First-principles data

CdPbSe<sub>2</sub> (space group R-3m), ε_[0001] = +1%, uniaxial
functional: r²SCAN
cell parameter a: 4.180 Å
cell parameter along the c axis: 20.77 Å
crystal density: 7.570 g/cm^3
average nearest-neighbour interatomic distance: 2.923 Å
shortest Pb nearest-neighbour distance: 3.073 Å
longest Pb–neighbour distance in the first coordination sphere: 3.073 Å

ZnBeTe<sub>2</sub> (space group I-42d)
functional: HISS
Debye temperature Θ<sub>D</sub> from the average sound velocity: 285.7 K

Zn<sub>3</sub>Cu<sub>2</sub>Ca (space group P6/mmm)
functional: HSE06
calculated bandgap: 0.0 eV

GaPd<sub>2</sub>La (space group R-3m)
functional: MACE-MPA-0 (machine-learned potential)
incompressibility: 77 GPa

RbBrCl2 (space group R-3m)
functional: r²SCAN
remark: without LO-TO splitting
highest Γ-point phonon frequency: 273 cm⁻¹

Cu<sub>2</sub>Nb (space group Immm), lattice parameters set to NbNi<sub>2</sub> values
functional: PBEsol
DOS within ~0.2 eV of E<sub>F</sub>: 0.625 states/eV per atom
mean carrier speed at the Fermi energy: 3.771 10⁵ m/s

Zn<sub>2</sub>MgS<sub>2</sub>Se (space group I-4m2), applied [110]–[001] shear of +2.25%
functional: PBEsol
frequency of the lowest Γ-point optical mode (negative values denote imaginary frequencies): 69.80 cm⁻¹
mean phonon thermal conductivity κ<sub>ph</sub> at a temperature of 300 K: 11.98 W/m·K
in-plane (⊥ c) lattice thermal conductivity at 300 K: 13.34 W/m·K
lattice thermal conductivity (κ<sub>xx</sub> + κ<sub>yy</sub> + κ<sub>zz</sub>)/3 at 300 K with one isotope per element: 12.36 W/m·K

L12 Co<sub>3</sub>Ti, +1.5% isotropic strain within the (001) plane
functional: r²SCAN
remark: doubtful
crystal density: 8.052 g/cm^3
average nearest-neighbour interatomic distance: 2.524 Å
shortest Ti nearest-neighbour distance: 2.524 Å
longest Ti–neighbour distance in the first coordination sphere: 2.574 Å
lattice strain perpendicular to the (001) planes: -2.487 %

InAuSb (space group R-3m)
functional: MACE-MPA-0 (machine-learned potential)
remark: without LO-TO splitting
highest Γ-point phonon frequency: 118 cm⁻¹

BiSeI (space group P6<sub>3</sub>mc)
functional: HSE06+D3
crystal density: 6.506 g/cm^3
average nearest-neighbour interatomic distance: 2.973 Å
cell parameter a: 4.213 Å
cell parameter along the c axis: 13.78 Å
avg. NN distance at the I site (3 neighbors): 3.230 Å
experiment: BiSeI (Pnma): density 7.16 g/cm³ (298 K, X-ray)

BaMg6In2 (space group P4/mmm)
functional: r²SCAN
formation energy: -0.2 eV/atom

CaN2Cl2 (space group C2/m), +0.8% biaxial strain in the (001) plane
functional: r2SCAN+D3(BJ)
frequency of the lowest Γ-point optical mode (negative values denote imaginary frequencies): 37.99 cm⁻¹